{"formula": "m-hafnium dioxide", "case": "scandium–hydrogen complex (Sc_{Hf}–Hᵢ), charge -1, spin 1/2, about C1 symmetry, nucleus: Hf with 7 O at 2.09 to 2.24 Å and 1 H at 2.35 Å, with the most spin", "xc": "HSE", "remark": "this charge is never the stable one", "spin-up minus spin-down electron count in the atom's Voronoi cell [electrons]": 0.191, "atomic s spin population ρs (PAW sphere) [electrons]": 0.001, "local p-channel spin population (PAW-sphere projection) [electrons]": 0.002, "d-projected spin magnetization within the atom's PAW sphere [electrons]": 0.183}